When diyttrium carbide electride is calculated with HSE06 (remark: doubtful: the average over energy may be far from the value at the Fermi level itself, and can even change the other way), the density of states N(E) averaged over approximately EF ± 0.2 eV is 0.587 states/eV per atom.
When the point defect Cl_F in rutile nickel fluoride [#136] (1 in every 16 substituted) is calculated with BEEF-vdW, the total spin magnetic moment of the cell is 0.000 μB and the max. atomic spin moment ms is 1.647 μB.
When orthorhombic K2LiAlP2 [#72] is calculated with LDA, the computed largest energy gap near the Fermi level is 1.764 eV and the computed E_gap (HOMO-LUMO) is 1.764 eV.
We ran rVV10 on triclinic TiVMn2S8 [#2] (remark: doubtful) and found that its ΔEf is -0.93 eV/atom.